- Mo on Hf's site in amorphous Hf41Si11N48, mean over sites: r2SCAN (remark: not checked against measurements; a learned potential made the glass; some hops differ from the host atom's; sites were chosen for an easy hop of the host's atom) binding energy to a neighbouring Hf vacancy (positive if they attract) -0.49 eV
- Ir-for-Hf substitution in amorphous Hf41Si11N48, mean across local environments, one per site: PBEsol on r2SCAN geometries (remark: not checked against measurements; a learned potential made the glass; some hops differ from the host atom's; some hops don't start from their lowest state; sites were chosen for an easy hop of the host's atom) binding energy to a neighbouring Hf vacancy (positive if they attract) -1.31 eV, activation energy of the vacancy hop relative to Hf's own (barrier difference less binding) 0.53 eV